r2SCAN on HSE06 geometries predicts that the Al-Y pair (Al_Hf–Y_Hf) in ferroelectric orthorhombic hafnium(IV) oxide (charge -1, spin 1/2, about C1 symmetry, nucleus: Y with 7 O at 2.13 to 2.56 Å, part of the defect, 2.56 Å from the atom with the most spin) (remark: this charge is never the stable one; the electron may be partly the host's own) has a ∫(ρ↑ − ρ↓) dV over the atom's Voronoi cell of 0.001 electrons.